DFT results

Task: estimate the SCAN result for BaSrTi2O6 in P4/mmm (remark: doubtful: it includes the strain energy of another functional's geometry).
Answer: ΔHf -3.5 eV/atom

Task: estimate the r2SCAN result for rhombohedral Cd5Hg2S7 in R3m (remark: doubtful: it includes the strain energy of another functional's geometry).
Answer: ΔHf -0.6 eV/atom

Task: estimate the r2SCAN result for Hf2Pt3Se10 in P-3m1 (remark: doubtful: it includes the strain energy of another functional's geometry).
Answer: ΔHf -0.9 eV/atom

Task: estimate the PBE result for monoclinic ZrGe2SiO8 in C2/m (remark: doubtful: it includes the strain energy of another functional's geometry).
Answer: ΔHf -2.2 eV/atom

Task: estimate the LDA result for ZrTi2Pb2Sn2 in Fmmm (remark: doubtful: it relaxed to a cell whose proportions differ from the given one's by over 8%).
Answer: ΔHf -0.1 eV/atom

Task: estimate the PBE+U result for orthorhombic Ca2CoGaO5 in Ima2.
Answer: ΔHf -2.5 eV/atom

Q: What does PBE give for tetragonal lithium orthotantalate (Li3TaO4) in I4/mmm?
A: The ΔHf is -2.5 eV/atom.

Task: estimate the PBE result for Ba3Zr2Te7 in I4/mmm (remark: doubtful: it includes the strain energy of another functional's geometry).
Answer: ΔHf -1.2 eV/atom